Calculated properties

r²SCAN+rVV10 predicts that Tl2CdBr4 in Pbam has a 6s orbital population per Tl atom (occupied states) of 1.9, a centroid of the occupied Tl 6s PDOS (E_VBM = 0) of -3.51 eV, a 6p orbital population per Tl atom (occupied states) of 0.8, a 4d orbital population per Cd atom (occupied states) of 10, a centroid of the occupied Cd 4d PDOS (E_VBM = 0) of -7.45 eV and a 4p orbital population per Br atom (occupied states) of 5.5.
DFT-r2SCAN gives BaAgCuF6 in P312 an electron DOS effective mass of 3.9 m_e, an effective density of states for electrons at T = 300 K of 1.9e+20 cm⁻³, a spacing of the two lowest conduction bands in the spin channel of the CBM of 0.13 eV, a spin splitting between the conduction band edges of 3.34 eV, an effective hole mass of 28 m_e and a valence band DOS mass of 19 m_e.
DFT-r2SCAN predicts that Ti4Sb2P in Pbam has a bare Drude plasma energy of 1.91 eV, a lowest principal unscreened plasma frequency of 1.65 eV, a lowest plasmon excitation energy of 17.92 eV, a solar absorptance αs (opaque) of 49 %, a visible light transmission (VLT) through a 10 nm film of 29 % and a width of the hyperbolic region of 0.00 eV.
r²SCAN with spin–orbit coupling gives rubidium strontium orthophosphate in P21/m a r²SCAN energy gap with spin-orbit interaction of 5.55 eV.
DFT-HSE06 gives Ni5Pt6 in P2/m a calculated E_gap of 0.00 eV.
DFT-r2SCAN gives La2Mg3Rh2 in C2/m a real dielectric function ε1(633 nm) of -0.40 and an absorptive part ε2 of the complex permittivity for 633 nm light of 21.
DFT-r2SCAN predicts that Tl3Cd2SnF9 in P-3m1 has an electron DOS effective mass of 3.4 m_e, an effective density of states for electrons at T = 300 K of 1.6e+20 cm⁻³, an energy offset of the second conduction band from the first of 0.00 eV, an effective hole mass of 2.8 m_e, a valence band DOS mass of 4.1 m_e and an effective density of states at the valence band edge at 300 K of 2.1e+20 cm⁻³.
r²SCAN+rVV10 gives LaBr2F in P63/mmc a formation energy relative to the convex hull of 3 meV/atom, an atomization energy per atom of 5.08 eV atom⁻¹ and a mass per unit volume of 4.94 g/cc.
r²SCAN+rVV10 gives MgSn4Te5 in R-3m a second-order elastic constant C11 of 82.7 GPa, a second-order elastic constant C12 of 25.9 GPa, a second-order elastic constant C13 of 35.0 GPa, a second-order elastic constant C33 of 71.2 GPa, a second-order elastic constant C44 of 38.5 GPa and a second-order elastic constant C14 of 13.3 GPa.
DFT-r2SCAN gives ordered Hf0.25Zr0.75 in Pmm2 an average Hf Bader charge of -0.50 e and an average Zr Bader charge of 0.17 e.
DFT-r2SCAN gives indium orthovanadate in Pnc2 a second-order elastic constant C44 of 28.6 GPa, a second-order elastic constant C55 of 56.8 GPa and a second-order elastic constant C66 of 99.4 GPa.
DFT-r2SCAN gives MnScInTe3 in Cmcm a mean combined spin moment of each Mn atom and the polarization it induces of 4.83 Bohr magnetons.
r²SCAN+rVV10 predicts that C4H4KN3O5 in P21/c has a calculated E_gap of 3.91 eV.
r²SCAN+rVV10 predicts that InS in R-3m has an electron effective mass of 0.18 m_e. Experimentally, InS (orthorhombic, Pnnm) has an electron mass of 0.4 m_e.
DFT-r2SCAN gives Sm5Ru2O12 in C2/m a net moment of the non-4f electrons of 0.00 μB per formula unit.
DFT-r2SCAN predicts that Hf3Rh2Sn3 in P-62m has a volume-normalised absorption cross-section of a small spherical particle in water over 400–700 nm of 12 μm²/μm³ and a volume-normalised absorption cross-section of a small spherical particle in water over 700–1350 nm of 4.0 μm²/μm³.